α-Al2O3 [R-3c], Pb on Al's site, net spin 1 μB at charge 0 and 0 μB at charge -1 by HSE06 (remark: such energies were too low in their lab check) -> vertical emission energy if radiative (electron capture at charge 0) 2.46 eV, vertical photoionization energy (electron release from charge -1) 5.07 eV, vertical emission energy if radiative (hole capture at charge -1) 3.04 eV, vertical photoionization energy (hole release from charge 0) 5.66 eV
monoclinic HfO2 [P21/c], Ta on Hf's site next to interstitial H, net spin 0 μB at charge +2 and 1 μB at charge +1, in a metastable form at charge +1 by HSE06 (remark: one charge is never the lowest (negative U); the pair isn't bound at some charges; the host also self-traps holes; such energies were too low in their lab check) -> vertical emission energy if radiative (hole capture at charge +1) 3.48 eV, vertical photoionization energy (hole release from charge +2) 5.24 eV
4H-SiC, Mg at the Si position complexed with Ti at the Si position (Mg_Si–Ti_Si), both on k sites of Si, spin moment 1 μB in charge state -1 and 0 μB in charge state -2 by HSE06 (remark: such energies were too low in their lab check) -> vertical emission energy if radiative (electron capture at charge -1) 1.63 eV, vertical photoionization energy (electron release from charge -2) 2.37 eV, vertical emission energy if radiative (hole capture at charge -2) 0.77 eV, vertical photoionization energy (hole release from charge -1) 1.51 eV
monoclinic ZrO2, Ir at the Zr position (Ir_Zr), overall spin moment 4 μB when the defect charge is +3, 3 μB when it is +2 by DD-r²SCAN (remark: the spin is unsure; such values missed their lab check) -> vertical emission energy if radiative (electron capture at charge +3) 4.06 eV
α-quartz SiO2, C at the O position complexed with interstitial Cu (C_O–Cu_i), net spin moment: 0 μB for charge +3, 1 μB for charge +2, metastable defect configuration for charge +2 by HISS (remark: the same atoms are lower as another defect; the pair isn't bound at some charges; an unsure charge correction; such values missed their lab check) -> vertical emission energy if radiative (electron capture at charge +3) 5.42 eV, vertical photoionization energy (electron release from charge +2) 8.91 eV, vertical emission energy if radiative (hole capture at charge +2) 0.06 eV, vertical photoionization energy (hole release from charge +3) 3.55 eV
tetragonal rutile SnO2, Mn at the Sn position (Mn_Sn), overall spin moment 4 μB when the defect charge is +1, 3 μB when it is 0 by HISS (remark: such values missed their lab check) -> vertical emission energy if radiative (electron capture at charge +1) 1.81 eV, vertical photoionization energy (hole release from charge +1) 2.24 eV
diamond (C), Li at a substitutional site (Li_C), overall spin moment 2 μB when the defect charge is +1, 3 μB when it is 0 by HSE06 (remark: the spin is unsure; such energies were too low in their lab check) -> vertical emission energy if radiative (electron capture at charge +1) 3.96 eV, vertical photoionization energy (electron release from charge 0) 4.53 eV, vertical emission energy if radiative (hole capture at charge 0) 0.76 eV, vertical photoionization energy (hole release from charge +1) 1.34 eV
Si2N2O [Cmc21], P on Si's site, net spin 1 μB at charge 0 and 0 μB at charge -1 by HISS (remark: one charge is never the lowest (negative U); it has rearranged away from the named sites; such values missed their lab check) -> vertical emission energy if radiative (electron capture at charge 0) 0.19 eV, vertical photoionization energy (electron release from charge -1) 5.67 eV, vertical emission energy if radiative (hole capture at charge -1) 1.76 eV, vertical photoionization energy (hole release from charge 0) 7.24 eV
hexagonal La2O3, Ti at the La position (Ti_La), overall spin moment 0 μB when the defect charge is +1, 1 μB when it is 0 by DD-r²SCAN (remark: the host also self-traps holes; such values missed their lab check) -> vertical emission energy if radiative (hole capture at charge 0) 2.89 eV, vertical photoionization energy (hole release from charge +1) 5.91 eV
Si, Se at a substitutional site complexed with interstitial Ni (Se_Si–Ni_i), overall spin moment 0 μB when the defect charge is +2, 1 μB when it is +1 by HSE06 (remark: such energies were too low in their lab check) -> vertical emission energy if radiative (electron capture at charge +2) 0.61 eV, vertical photoionization energy (electron release from charge +1) 0.72 eV, vertical emission energy if radiative (hole capture at charge +1) 0.42 eV, vertical photoionization energy (hole release from charge +2) 0.53 eV
cubic Y2O3 [Ia-3, No. 206], Ge at the Y position (Ge_Y), at the Y site with 6 O neighbors (average distance 2.28 Å), spin moment 1 μB in the -2 charge state and 0 μB in the -3 charge state by HISS (remark: the host also self-traps holes; such values missed their lab check) -> vertical emission energy if radiative (hole capture at charge -3) 5.02 eV
c-In2O3, Te at the O position (Te_O), overall spin moment 0 μB when the defect charge is +4, 1 μB when it is +3 by HISS (remark: it has rearranged away from the named sites; one charge is never the lowest (negative U); the host also self-traps holes; such values missed their lab check) -> vertical emission energy if radiative (hole capture at charge +3) 1.19 eV
HfZrO4 [Pc], Si on Hf's site, net spin 0 μB at charge 0 and 1 μB at charge -1, in a metastable form at charge -1 by r2SCAN (remark: it has rearranged away from the named sites; the host also self-traps holes; such energies were too low in their lab check) -> vertical emission energy if radiative (hole capture at charge -1) 3.43 eV
monoclinic Ga2O3, S at the O position complexed with a Ga vacancy (S_O–V_Ga), on the 4-fold O-coordinated Ga site (mean Ga–O 1.84 Å) and the 4-fold Ga-coordinated O site (mean O–Ga 2.01 Å), magnetic moment 1 μB in the +2 charge state and 0 μB in the +1 state, metastable configuration for charges +2 and +1 by HISS (remark: it has rearranged away from the named sites; one charge is never the lowest (negative U); the same atoms are lower as another defect; the host also self-traps holes; such values missed their lab check) -> vertical emission energy if radiative (hole capture at charge +1) 0.94 eV, vertical photoionization energy (hole release from charge +2) 3.77 eV
AlN, Pt at the Al position (Pt_Al), overall spin moment 2 μB when the defect charge is -1, 1 μB when it is -2 by HISS (remark: such values missed their lab check) -> vertical emission energy if radiative (electron capture at charge -1) 1.69 eV, vertical photoionization energy (electron release from charge -2) 3.35 eV, vertical emission energy if radiative (hole capture at charge -2) 3.27 eV, vertical photoionization energy (hole release from charge -1) 4.93 eV
beta-Si3N4 [P6_3/m, No. 176], Ge at the Si position complexed with Hf at the Si position (Ge_Si–Hf_Si), net spin moment: 1 μB for charge -1, 0 μB for charge -2, metastable defect configuration for charge -1 by HSE06 (remark: it has rearranged away from the named sites; one charge is never the lowest (negative U); such energies were too low in their lab check) -> vertical emission energy if radiative (electron capture at charge -1) 1.48 eV, vertical photoionization energy (electron release from charge -2) 4.28 eV, vertical emission energy if radiative (hole capture at charge -2) 1.48 eV, vertical photoionization energy (hole release from charge -1) 4.29 eV